Simulation summary

amorphous gallium zinc oxide with an atomic Ga:Zn ratio of 1:1, Zn atom (bonded to 4 O; 3.93 Å from the defect) at an O vacancy (charge +2; the missing O was bonded to 1 Ga and 2 Zn; nearest metals Ga at 2.3 Å, Zn at 2.4 Å, Zn at 2.9 Å, Ga at 2.9 Å and Ga at 3.1 Å); r2SCAN meta-GGA (remark: not checked against measurements; a learned potential made the glass; without the cell's charged background, about 0.2 eV higher per unit of positive charge; with the core hole its sign may differ); initial-state Zn 1s binding energy relative to the average for zinc in the defect-free film: 0.27 eV; Zn 1s binding energy shift in the initial-state approximation, relative to the same atom without the defect: 0.84 eV
amorphous gallium zinc oxide with an atomic Ga:Zn ratio of 1:5, Zn atom (bonded to 4 O; 3.86 Å from the defect) at an O vacancy (charge +2; the missing O was bonded to 4 Zn; nearest metals Zn at 2.3 Å, Zn at 2.4 Å, Zn at 2.6 Å, Zn at 3.3 Å and Zn at 3.4 Å); r2SCAN meta-GGA (remark: not checked against measurements; a learned potential made the glass; without the cell's charged background, about 0.2 eV higher per unit of positive charge; with the core hole its sign may differ); initial-state Zn 1s binding energy relative to the average for zinc in the defect-free film: -0.59 eV; Zn 1s binding energy shift in the initial-state approximation, relative to the same atom without the defect: 0.02 eV